Simulation summary

r2SCAN run on GeO8Zr3 (No. 215) finished: theoretical density = 6.05 g/cm3, E_hull (compound itself excluded from the hull) = -3 meV per atom, cohesive energy (E_coh) = 6.89 eV per atom
r2SCAN run on CuAu-ordered GaAlAs2 (P-4m2) finished: theoretical density = 4.48 g/cm3, E_hull (compound itself excluded from the hull) = 4 meV per atom, cohesive energy (E_coh) = 3.58 eV per atom
r2SCAN run on KPt2 (No. 227) finished: theoretical density = 12.26 g/cm3, cohesive energy (E_coh) = 4.35 eV per atom, D(E_F) = 0.364 per eV per atom
HSE06 run on Al5GaS12Zn4 (No. 156) finished: theoretical density = 3.28 g/cm3, E_hull (compound itself excluded from the hull) = 153 meV per atom
r2SCAN+rVV10 run on Al2P4SnZn (No. 82) finished: theoretical density = 3.52 g/cm3, E_hull (compound itself excluded from the hull) = 1 meV per atom, cohesive energy (E_coh) = 3.85 eV per atom
r2SCAN run on AgHF2 (I4/mcm) finished: theoretical density = 5.53 g/cm3, E_hull (compound itself excluded from the hull) = -22 meV per atom, cohesive energy (E_coh) = 3.17 eV per atom
r2SCAN run on AgSnSbTe3 (P3m1) finished: theoretical density = 6.79 g/cm3, E_hull (compound itself excluded from the hull) = 24 meV per atom, cohesive energy (E_coh) = 2.73 eV per atom, D(E_F) = 0.02 per eV per atom
r2SCAN+U run on La4O9Zn3 (No. 62) finished: theoretical density = 6.68 g/cm3, E_hull (compound itself excluded from the hull) = 55 meV per atom
r2SCAN+rVV10 run on Mn2Te4Zr (No. 11) finished: theoretical density = 6.44 g/cm3, E_hull (compound itself excluded from the hull) = 57 meV per atom, cohesive energy (E_coh) = 3.99 eV per atom, D(E_F) = 0.38 per eV per atom
r2SCAN+D4 run on NbO(AsO4) (P4/n) finished: theoretical density = 4.74 g/cm3, E_hull (compound itself excluded from the hull) = -51 meV per atom
r2SCAN+U run on Ca7Fe8LiO48Te8 (No. 1) finished: theoretical density = 4.62 g/cm3, E_hull (compound itself excluded from the hull) = 56 meV per atom
r2SCAN run on dilithium tungstate (No. 227) finished: theoretical density = 5.78 g/cm3, E_hull (compound itself excluded from the hull) = 19 meV per atom, cohesive energy (E_coh) = 5.62 eV per atom